First-principles data

[r2SCAN] Al3V2 [P4/m]: average volume per atom = 14.2 A^3/atom